formula  system  functional  remark  result
SiO2 on 4H-SiC(1-100)  C atom (bonded to 1 C at 1.46 Å and 3 Si at 1.89 to 1.91 Å; bonded to the added C; 0.3 Å into the 4H-SiC from the interface) at interstitial C (charge -1; spin moment 1 μB; 1.1 Å into the amorphous SiO2 from the interface) in a stack  PBEsol ΔSCF on HSE06 geometries  atoms' shifts narrowly missed their lab check; one small model of the interface; the mean of any spin-split line; includes a wider rearrangement of the stack; atoms move off their sites  C 1s CLS vs. the mean BE inside defect-free 4H-SiC 0.40 eV
pristine tantalum (110) substrate  C atom (in C10H8Mg; bonded to H and 2 C, and to 3 Ta of the surface) of reacted MgCp2 (split into C10H8Mg (on Ta) and 2 × H (on Ta)), coverage 0.81 × 10¹⁴ cm⁻²  RPBE ΔSCF on r²SCAN+rVV10 geometries  not checked against measurements; other products may be lower  core-level C 1s binding-energy shift (relative to C bonded to H, 2 C and Mg in gaseous MgCp2, after adding the adsorbate-free surface's work function) -0.55 eV